Calculated properties

r2SCAN+rVV10 predicts that the reaction BH3(g) + Cl* → BH2* + HCl(g) (exchange with a surface group; the two bonds swap partners) at a surface Si atom on Cl-covered Si(001)-2×1 (2.36 nm² cell) (remark: its k-points omit Γ, so the gap may be too wide) has a lowest unoccupied level of the slab (after the step, with any gaseous product gone, relative to vacuum) of -4.47 eV.